We ran GGA-PBEsol on a thin film exposing the (11-20) face of CaLaPd<sub>4</sub>Ga<sub>2</sub> (around 9 Å in thickness) and found that its unit-cell edge length a is 7.557 angstrom, its b is 9.391 angstrom, its average distance from each atom to its closest neighbor is 2.639 angstrom and its out-of-plane distance between the outermost atoms is 6.832 angstrom.